Crystal & Symmetry & Case & Functional & Result \\
\hline
MoPt$_{2}$ & Immm & under uniaxial strain of -1.5% in the [100] direction & r2SCAN & largest Mo–ligand distance in the first coordination shell 2.797 Å; average Poisson strain 0.411 % \\
BaSrTa$_{2}$O$_{6}$ & P4/mmm & +3.6% shear deformation between [001] and [110] & r2SCAN & intrinsic resistivity at 300 K 10.1 μΩ·cm \\